{"formula": "(113)-oriented tetragonal Mg₅Pt₁₁Ge₂ surface", "sg": "P4/mmm", "xc": "r2SCAN meta-GGA", "WF [eV]": 4.6}
{"formula": "(010)-oriented orthorhombic LuY₄Co₄Al₃ surface", "sg": "Cmcm", "xc": "r2SCAN meta-GGA", "WF [eV]": 3.5}
{"formula": "(113)-oriented orthorhombic Sc₂ZrGe₃ surface", "sg": "Cmcm", "xc": "r2SCAN meta-GGA", "WF [eV]": 4.1}
{"formula": "(401̄)-oriented monoclinic Ir₆BeGa₄Al surface", "sg": "C2/m", "xc": "r2SCAN meta-GGA", "WF [eV]": 5.1}